DFT results

At the HSE06 level, oxygen vacancy with incorporated nitrogen near the interface between amorphous Al2O3 and the amorphous InGaZnO4 beneath it (distance from interface 2 into the amorphous Al2O3: 2.0 Å) (remark: one site in one model; a lower structure may be missing; not checked against measurements) shows a nitrogen binding energy (positive when bound, relative to the free atom) for EF at the bottom of the conduction band of amorphous InGaZnO4 of 3.05 eV.